Simulation summary

Cs2CuCdBr5 in Cmc2_1, No. 36; r²SCAN+rVV10; E_form -1.3 eV per atom
SrMg9Al3 in C2/m, No. 12; DFT-r2SCAN; E_form -0.1 eV per atom
Sr6Co5O15 in C2, No. 5; r²SCAN+U; Co 3d electron count per atom (filled states) 7.0; DOS-weighted average of E − E_VBM over occupied Co 3d states -3.02 eV; O 2p electron count per atom (filled states) 5.1; DOS-weighted average of E − E_VBM over occupied O 2p states -2.67 eV
ZrI2Cl in Amm2, No. 38; r²SCAN+rVV10; ΔE_hull 18 meV atom⁻¹; E_coh per atom 3.98 eV per atom; density 4.39 g cm⁻³; ΔH_f (incl. SOC) -1.418 eV per atom
ZrPtAu in I4mm, No. 107; DFT-r2SCAN; bare conduction-electron plasma energy E_p 4.55 eV; minimum unscreened plasma energy over polarizations 4.31 eV; lowest plasmon energy ħω_pl 0.89 eV; onset of interband transitions 0.83 eV; width Δ(ħω) of the transparency band above the plasmon 0.00 eV; solar absorptance at zero transmittance 54 %
BaLaPt2Sb2 in P-3m1, No. 164; r²SCAN+rVV10; Ba 5p electron count per atom (filled states) 6.0; centre of gravity of the occupied Ba 5p states with respect to the Fermi energy -13.42 eV; La 5d electron count per atom (filled states) 1.9; centre of gravity of the occupied La 5d states with respect to the Fermi energy -2.63 eV; La 4f electron count per atom (filled states) 0.2; centre of gravity of the occupied La 4f states with respect to the Fermi energy -1.69 eV
potassium hexafluoroantimonate in P4_2/mcm, No. 132; DFT-r2SCAN; in-plane (ab) hole effective mass 19 m_0; effective hole mass along the crystallographic c axis 8.1 m_0
TaO(PO4) in P4/n; r²SCAN + spin-orbit coupling; VB spin splitting 0.00 meV; k-linear spin-splitting coefficient of the valence band 0.00 eV Å; spin-splitting energy ΔE (CB) 0.00 meV; linear spin-splitting coefficient of the conduction band 0.00 eV Å
YCo2RuC in P4/mmm, No. 123; DFT-r2SCAN; E_form -0.1 eV per atom
LiSrBr3 in C2/c; r²SCAN+rVV10; electron effective mass 0.38 m_0
NiPtP in P2_1/m, No. 11; DFT-r2SCAN; 450 nm reflectance 44 %; 550 nm reflectance 49 %; 633 nm reflectance 56 %; 650 nm reflectance 57 %
Nb2Si in I4/mcm, No. 140; DFT-r2SCAN; Si–Si nearest-neighbor distance 2.56 Å; closest Nb–Si contact distance 2.64 Å
Mg2Pd3Al in P-3m1; DFT-r2SCAN; average Mg Bader charge 1.60 e; average Pd Bader charge -1.58 e; average Al Bader charge 1.55 e
CsCuInP6O18 in P-1, No. 2; r²SCAN+U; volume per atom 15 Å³ per atom
C14H15N5S in P-1, No. 2; r²SCAN+rVV10; volume per atom 9 Å³ per atom
HfInH in P-6m2, No. 187; DFT-r2SCAN; Hf-site V_zz 27.3 ×10²¹ V/m²; (V_xx − V_yy)/V_zz at the Hf site 0.00; Hf quadrupolar coupling magnitude 2226 MHz; highest pure quadrupole resonance frequency of hafnium 477 MHz; In-site V_zz -23.1 ×10²¹ V/m²; (V_xx − V_yy)/V_zz at the In site 0.00
La2PdGa3 in Fmmm, No. 69; DFT-r2SCAN; La 5d partial density of states at the Fermi level per eV per La atom 0.83; La 4f partial density of states at the Fermi level per eV per La atom 0.095; Pd 4d partial density of states at the Fermi level per eV per Pd atom 0.27; Ga 4s partial density of states at the Fermi level per eV per Ga atom 0.022; Ga 4p partial density of states at the Fermi level per eV per Ga atom 0.58
HoIr3B2 in P6/mmm, No. 191; DFT-r2SCAN (remark: metallic, and in good metals electrons carry most of the heat); κ_el at 300 K from the Wiedemann–Franz relation 14 W/(m·K); bulk/shear modulus ratio 1.97; P-wave velocity V_P 5.31 km/s; transverse sound velocity 2.92 km/s; v_m 3.26 km/s; T_D 409 K; amorphous limit of the lattice thermal conductivity 1.1 W/(m·K)
PrRu3B2 in P6/mmm, No. 191; DFT-r2SCAN; density of states at the Fermi level 0.61 per eV per atom
Ca2AsH in P4/nmm; DFT-r2SCAN; ΔE_hull 21 meV atom⁻¹; E_coh per atom 3.46 eV per atom; density 3.26 g cm⁻³
Ca2Au2In in Immm, No. 71; DFT-r2SCAN; elastic modulus c44 17.8 GPa; elastic modulus c55 29.4 GPa; elastic modulus c66 38.9 GPa
LiPuS2 in R-3m, No. 166; DFT-r2SCAN; magnetic moment 1.2 μB/atom
TiPtP in Pnma, No. 62; DFT-r2SCAN; worst-axis ρ_0λ 147 ×10⁻¹⁶ Ω m²
Ba2Cu2ThTe5 in C2/m; r²SCAN+rVV10 shifted to the HSE06 gap; index of refraction at 589 nm approximately perpendicular to the bc-plane 3.22; RI at 589 nm (along b) 3.55; RI at 589 nm (9° from the c axis) 3.69
LuPb2 in I4/mmm, No. 139; DFT-r2SCAN; width of the hyperbolic frequency range 0.00 eV; average interband contribution to Im(ε) in the 800–2500 nm range 30
LiZrPd in P4/nmm; DFT-r2SCAN; worst-axis ρ_0λ 23.1 ×10⁻¹⁶ Ω m²
Ba2PdPt3Bi4 in P-4m2, No. 115; r²SCAN+rVV10; volume per atom 26 Å³ per atom
Sc2ZnIn3 in Fmmm, No. 69; DFT-r2SCAN; ε_2 at 0.5 eV excluding the intraband (Drude) term 33; ε_2 at 0.75 eV excluding the intraband (Drude) term 31; ε_2 at 1 eV excluding the intraband (Drude) term 28; ε_2 at 1.25 eV excluding the intraband (Drude) term 27; ε_2 at 1.5 eV excluding the intraband (Drude) term 25; ε_2 at 2 eV excluding the intraband (Drude) term 22
iron(II) fluoride in C2/m, No. 12; r²SCAN+U; elastic modulus c46 1.0 GPa
Hf5Rh6Pd in Immm, No. 71; DFT-r2SCAN; Hf 5d partial density of states at the Fermi level per eV per Hf atom 0.45; Rh 4d partial density of states at the Fermi level per eV per Rh atom 0.31; Pd 4d partial density of states at the Fermi level per eV per Pd atom 0.23
Ni2IrSb in P4/mmm, No. 123; DFT-r2SCAN; volume per atom 14 Å³ per atom
LaH2Br in R-3m, No. 166; r²SCAN+rVV10; ΔE_hull 0.0 meV atom⁻¹; E_coh per atom 3.88 eV per atom; density 4.94 g cm⁻³